DFT results

| Compound | Space group | System | Functional | Remark | Result | measured |
|---|---|---|---|---|---|---|
| hexagonal WO3 | P6/mmm | at 3 GPa | GGA-PBEsol | - | conduction-band effective mass 0.24 m0 | WO3 (P21/c) at ambient pressure: electron mass 0.9 m_e (298 K, approximate value) |
| HgCdSTe | #25 | - | GGA-PBE | - | lowest Γ-point phonon frequency excluding acoustic modes (imaginary reported as negative) 12.86 cm^-1 | - |
| SnGeCO | #160 | - | r²SCAN | doubtful: it includes the strain energy of another functional's geometry | formation energy per atom 0.02 eV per atom | - |
| MoNb3O6 | #146 | +1% equibiaxial strain in (0001), other strain components zero | GGA-PBEsol | - | average DOS within approximately ±0.2 eV of the Fermi level 0.678 states/eV per atom; energy relative to the unstrained structure 3.182 meV per atom; mean biaxial stress (tension positive) 4.914 GPa | - |
| ZnCoO3 | #148 | - | GGA-PBEsol | - | volume per atom 9.3 Å³/atom | - |
| zinc germanium dinitride (ZnGeN2) | #166 | - | vdW-DF2 | doubtful: the gap is so narrow that the bands may be crossed or inverted | calculated minimum direct energy gap 0.371 eV | ZnGeN2 (Pna21): band gap 3.3 eV (approximate value) |
| L11 CuNi | #166 | - | GGA-PBE | doubtful | average DOS within approximately ±0.2 eV of the Fermi level 0.840 states/eV per atom; degree of spin polarisation around EF -27.19 % | - |
| PbCdTi2 | #139 | - | GGA-PBE | - | density 8.702 g/cc; mean nearest-neighbor separation 2.949 Å; a-axis lattice constant 8.633 Å; length of lattice vector c 8.509 Å | - |
| AlGaInP3 | #156 | - | r²SCAN | - | calculated Eg 1.51 eV | - |
| SrCaVO4 | I4mm | +6.75% shear strain between [001] and [110] | MACE-MPA-0 (machine-learned potential) | - | energy relative to the unstrained structure 11.52 meV per atom; shear stress component 4.228 GPa | - |
| Ba2SO | P4/mmm | - | r2SCAN+rVV10 | - | volume per atom 27.6 Å³/atom | - |
| rock-salt caesium chloride | #225 | - | HSE06@PBE | - | calculated Eg 6.28 eV | CsCl (CsCl type, Pm-3m): band gap 8.3 eV (mostly low-temperature values) |
| AgYTe2 | P4/mmm | at 1 GPa | PET-OMat-S (machine-learned potential) | - | volume per atom 28.3 Å³/atom | - |
| SnZn2SiO6 | #146 | -1.2% (0001) biaxial strain | GGA-PBE | - | conduction-band effective mass 0.25 m0 | - |
| Ga4PAs2Sb | #8 | - | GGA-PBE | without LO-TO splitting | maximum zone-center phonon frequency (no LO-TO splitting) 331 cm^-1 | - |
| Cs2ZrI6 | Fm-3m | - | GGA-PBEsol | - | G_Hill 5.95 GPa; VRH Young's modulus 15.13 GPa; second-order elastic constant C11 16.40 GPa; second-order elastic constant C12 8.41 GPa; second-order elastic constant C44 7.76 GPa | - |